First-principles data

compound, space group, system, method, remark, result
YCuMg₅, P4/mmm, -, DFT (PBEsol), without LO-TO splitting, maximum zone-center phonon frequency (no LO-TO splitting) 256 cm^-1
In2AlBAs4, Amm2, -, DFT (PBEsol), -, lowest optical-branch frequency at the BZ center (negative for an imaginary mode) 41.89 cm^-1
Ga₆Se₅S, P3m1, +2.4% uniaxial strain along [1-100], r²SCAN+D3(BJ), -, strain-induced change in total energy 4.059 meV per atom; σ_uniaxial (tensile > 0) 2.246 GPa
BeZn₃S₂Se₂, Amm2, -, PET-OMAD-S (machine-learned potential), -, "lowest optical-branch frequency at the BZ center (negative for an imaginary mode) 59.16 cm^-1; orientation-averaged phonon thermal conductivity at 300 K 13.09 W/(m K); mean phonon thermal conductivity κph at 300 K, excluding phonon-isotope scattering 13.79 W/(m K)"
NiCu₂Pt, P4/mmm, -, r2SCAN meta-GGA, -, formation energy -0.07 eV per atom
TiSi₄C₅, I-4m2, -, r2SCAN meta-GGA, doubtful, CBM effective mass 1.65 m_e
Cs₂NaInI₄, P2/m, +3% biaxial strain in the (001) plane, r2SCAN meta-GGA, -, d_max from In to its first coordination shell 3.557 Å; lattice strain perpendicular to the (001) planes -3.620 %
K₂HgSiS₄, I-42m, -, HISS+SOC, -, computed band gap 2.57 eV
KMg2Cd2Sb3, R-3m, -, DFT-LDA, doubtful: the gap is so narrow that the bands may be inverted, direction-averaged hole mass mh (harmonic mean) 0.071 m_e
HgAsP, P3m1, -, PET-OMAD-S (machine-learned potential), -, lowest optical-branch frequency at the BZ center (negative for an imaginary mode) 31.72 cm^-1
Hf₂Mo₂CN₂, Imm2, -, DFT (PBEsol), -, lowest optical-branch frequency at the BZ center (negative for an imaginary mode) 86.96 cm^-1
InAl₂Sb₃, I-4m2, -, DFT (PBEsol), -, G_Hill 25.84 GPa; Young's modulus E in the Hill approximation 66.12 GPa; C11 89.77 GPa; C12 22.71 GPa; C13 38.18 GPa
ScTi3Sb2P2, P3m1, -, r2SCAN meta-GGA, without LO-TO splitting, maximum zone-center phonon frequency (no LO-TO splitting) 387 cm^-1
MgCuPtZn₃, Amm2, -, DFT (PBEsol), -, atomic volume 15.2 Å^3/atom
CdMg₃SeTe₃, P3m1, -, PET-MAD-S 1.6 (machine-learned potential), -, formation energy -1.04 eV per atom
TiSnPtSe₆, P3m1, -, r²SCAN+D3(BJ), -, computed band gap 0.00 eV